Simulation summary

Task: estimate the PBEsol result for Pb_Sb in a sheet of Sb2Te3 (x_Pb = 12.5%) (remark: doubtful).
Answer: WF 5.02 eV

Q: What does mBEEF give for the (100) surface of Mg6AuZn (I4/mmm) (11.4 Å film)?
A: The WF is 4.03 eV.

Task: estimate the r2SCAN result for the CuPd2Sn4(10-11) surface (R-3m) (3.7 Å thin film).
Answer: WF 4.41 eV

Task: estimate the r2SCAN result for the B3NTi3(001) surface (Cmcm) (7.5 Å thin film).
Answer: WF 3.85 eV